First-principles data

Crystal & Symmetry & System & Theory & Remark & Result & expt. \\
\hline
Rh$_{2}$YB$_{2}$C & I4/mmm & at 10 GPa & hybrid DFT (HSE06) & - & lowest optical phonon frequency at Γ (imaginary shown as negative) 118.8 cm^-1 & - \\
CCl$_{3}$F$_{3}$Sn & C2/m & - & HSE06+D3 & - & average Sn-site bond length (4 nearest neighbors) 2.272 Å & - \\
Sn$_{2}$Mn$_{2}$U & I4/mmm & - & PBEsol+SOC & not the ground state; doubtful: the average over energy may be far from the value at the Fermi level itself, and can even change the other way & electronic density of states near the Fermi level (within about 0.2 eV) 1.798 states/eV per atom & - \\
Ni$_{2}$Ir$_{4}$Ti$_{2}$B & I4/mmm & - & hybrid DFT (HSE06) & - & electronic density of states near the Fermi level (within about 0.2 eV) 0.505 states/eV per atom & - \\
Ag6Si & P4/mmm & - & hybrid DFT (HSE06) & - & enthalpy of formation 0.12 eV atom⁻¹ & - \\
Al$_{5}$Ni$_{2}$PtCo$_{2}$ & I4mm & - & DFT (r2SCAN) & - & electronic density of states near the Fermi level (within about 0.4 eV) 0.317 states/eV per atom; spin polarisation in the vicinity of the Fermi level 5.83 %; largest on-site spin moment 1.015 μB; configurational energy relative to the ordered P4mm structure containing 9% unlike pairs -11.77 meV atom⁻¹ & - \\
Co$_{5}$Mn$_{2}$Si & Pbam & - & MACE-MPA-0 (machine-learned potential) & - & incompressibility 175 GPa & - \\
CuIr$_{4}$Ti & F$\bar{4}$3m & - & DFT (LDA) & - & electronic density of states near the Fermi level (within about 0.2 eV) 1.161 states/eV per atom & - \\
AuV$_{2}$Ta$_{6}$ & Immm & - & HSE12s & - & calculated band gap 0.00 eV & - \\
Al$_{10}$Ni$_{2}$NbTaTi$_{2}$ & I4/mmm & - & MACE-MPA-0 (machine-learned potential) & - & V/N 15.1 Å³ per atom & - \\
Ga4SbBi3 & R3m & - & PET-MAD-S 1.6 (machine-learned potential) & without LO-TO splitting & ω$_{max}$(Γ) 205 cm^-1 & - \\
Ti2Co3Sn2 & R3m & - & BEEF-vdW & - & net magnetic moment μ 0.14 μB per atom & - \\
WPd4 & I4/m & - & EAM (force field) & - & V/N 15.5 Å³ per atom & - \\
AlOsO$_{4}$ & P2$_{1}$/c & - & DFT (r2SCAN) & - & mass density 7.876 g/cm^3; average nearest-neighbor distance ⟨d$_{NN}$⟩ 1.902 Å; unit-cell edge length a 5.331 Å; lattice parameter b 4.490 Å; lattice parameter c 5.378 Å; lattice angle β of the conventional cell 112.9 deg & - \\
Ag2CdSiSe4 & Pmn21 & - & hybrid DFT (HSE06) & - & onset energy of strong light absorption (abs. coeff. 10/μm) 3.185 eV; reflectance at 589 nm 22.32 %; n at 589 nm 2.784; k at 589 nm 0.130; n at 193 nm 2.373; k at 193 nm 1.557 & - \\
Al$_{3}$Ag$_{2}$Sr & P6/mmm & - & DFT-PBEsol & - & electronic density of states near the Fermi level (within about 0.2 eV) 0.269 states/eV per atom; Voigt–Reuss–Hill shear modulus 48.99 GPa; Young's modulus E in the Hill approximation 121.1 GPa; single-crystal elastic constant C11 130.4 GPa; single-crystal elastic constant C12 40.92 GPa; single-crystal elastic constant C13 46.98 GPa & - \\
C$_{10}$H$_{12}$P$_{2}$O$_{4}$ & P$\bar{1}$ & at 1 GPa & r2SCAN+D3(BJ) & - & calculated E$_{g}$^dir 3.774 eV & - \\
Zr$_{4}$HfCN$_{4}$ & R3m & +1.5% uniaxial strain along [1-100], other dimensions held & DFT-PBEsol & - & electronic density of states near the Fermi level (within about 0.2 eV) 0.308 states/eV per atom; elastic strain energy 3.634 meV atom⁻¹; longitudinal stress in uniaxial tension (+) or compression (−) 6.768 GPa & - \\
Al$_{2}$Ta & P6$_{4}$22 & - & DFT (r2SCAN) & - & electronic density of states near the Fermi level (within about 0.2 eV) 0.580 states/eV per atom & - \\
tin dioxide & Pbca & - & DFT (r2SCAN) & - & electron effective mass m* 0.22 mₑ & SnO2 (P42/mnm): electron mass 0.3 m_e (density-of-states) \\
B$_{2}$PAs & P3m1 & -2.4% biaxial strain in the (0001) plane & HSE06@PBE & - & calculated band gap 1.29 eV & - \\
Sc4In3S & Cmmm & - & DFT-PBEsol & - & electronic density of states near the Fermi level (within about 0.2 eV) 0.542 states/eV per atom & - \\
Pt$_{3}$RhCoLa & Imma & - & vdW-DF-cx & not the ground state & net magnetic moment μ 0.27 μB per atom & - \\
In2Ga4AlSb7 & R3m & - & hybrid DFT (HSE06) & - & calculated E$_{g}$^dir 0.478 eV & - \\